Simulation summary

PBEsol on HSE06 geometries predicts that an Ag_Ti center in tetragonal SrTiO3 (charge 0, spin 1/2, about C1 symmetry, nucleus: Sr with 12 O at 2.57 to 2.95 Å, 3.39 Å from the atom with the most spin, mean of 2 alike) (remark: this charge is never the stable one; some of the distortion may be the host's own; the isotropic part lacks core polarization) has an isotropic HFC of ⁸⁷Sr of 0.79 MHz and a ⁸⁷Sr anisotropic hyperfine coupling b (A∥ = a + 2b) of -0.02 MHz.